Simulation summary

Crystal  System  Method  Remark  Change in the ferromagnetic slab's spin moment on coating [μB per molecule]
bare Ni(111) surface  ordered monolayer of the amine C12H27N (R-NH2 → RNH2*, R = dodecyl), 3.85 molecules per nm², 1 per cell  r2SCAN+rVV10 on rev-vdW-DF2 geometries  not checked against measurements; uncertain by about 0.2 μB  -0.3
bare Co(0001) surface  ordered monolayer of the carboxylic acid C12H24O3 (R-COOH → RCOO* + ½ H2, R = 11-hydroxyundecyl), 5.44 molecules per nm², 2 per cell  rev-vdW-DF2  not checked against measurements; uncertain by about 0.2 μB  0.0